## Au3Ca2Zn6(10-10) [P-62m], film thickness 13.2 Å
r2SCAN results
remark: doubtful
density of states within about 0.2 eV of the Fermi level: 0.355 states/eV per atom

## Cr3N2 [R-3c]
MACE-MPA-0 (machine-learned potential) results
energy of formation: -0.45 eV per atom